Calculated properties

With band alignment (HSE06, as a correction to r2SCAN+rVV10), we obtain for an orthorhombic CuRbTe3Th(0 1 0) slab in Cmcm (against: InP) an E_CBM − E_CBM(InP) for the most stable facet in HSE06 of 2.40 eV, a HSE06 valence band offset (hole barrier) from InP at the most stable surface of -2.14 eV and a minimum band offset relative to InP (HSE06) of -2.14 eV.